a-InGaZnO4 terminated by OH at an areal density of 6.9 nm⁻², band of the Al-O stretch of OH bonded to Al and In (2 modes per cell) at the reacting site before the step O-H* + O-AlMe2* → (O)2AlMe* + CH4 (earlier: AlMe3 monomer binds at O-H and loses Me as CH4), A_cell = 1.2 nm² / r2SCAN+rVV10 (remark: not checked against measurements; one small patch, and a learned potential made the glass; noisy force constants) / infrared intensity per cell for polarization perpendicular to the surface 13 km/mol
SiO2(101) (α-cristobalite, 4.9 single silanols/nm²), band of the antisymmetric W-F stretch of F bonded to W (the lower in wavenumber of 2 such; one mode per cell) at the reacting site after the step O-SiMe3* + WF6 → O-WF5* + SiMe3F (earlier: SiMe3(NMe2) binds at O-H and loses NMe2 as HNMe2), A_cell = 1.6 nm² / r2SCAN+rVV10 (remark: the product may have lower forms) / average bond length for the stretching mode 1.875 angstrom / Cartesian spring constant between the bonded atoms along the internuclear axis 22.3 eV/Å²
wurtzite AlN in P63mc, Be on Al's site next to Ge on Al's site, charge 0 / DFT (r2SCAN) (remark: such values missed their lab check) / initial-state N 1s core-level binding energy shift relative to the pristine crystal for an atom 1.1 Å from the defect center 0.49 eV / initial-state N 1s core-level binding energy shift relative to the pristine crystal for an atom 2.1 Å from the defect center 0.78 eV / N 1s binding-energy shift from the defect-free crystal in the initial-state approximation (average of 2 atoms 2.4 Å from the defect center) -0.44 eV / N 1s binding-energy shift from the defect-free crystal in the initial-state approximation (average of 2 atoms 3.0 Å from the defect center) 0.91 eV / initial-state N 1s core-level binding energy shift relative to the pristine crystal for an atom 3.2 Å from the defect center -0.51 eV
amorphous In-Ga-Zn oxide (In:Ga:Zn = 3:2:1), In atom (neighbours O at 2.04, 2.10, 2.10 and 2.23 Å; H at 1.89 Å; nearest metal In at 3.14 Å; 1.89 Å from the defect) at an O vacancy holding one H (charge +1; as H on metal; the missing O was bonded to 4 In; nearest metals In at 2.0 Å, In at 2.2 Å, In at 2.2 Å, In at 2.3 Å and Ga at 3.3 Å) / DFT (r2SCAN) (remark: not checked against measurements; a learned potential made the glass; without the cell's charged background, about 0.2 eV higher per unit of positive charge; with the core hole its sign may differ) / In 1s BE shift (initial state only) vs. mean In BE of the defect-free film 0.31 eV / initial-state In 1s core-level shift (CLS) from the same atom's binding energy in the pristine structure 0.44 eV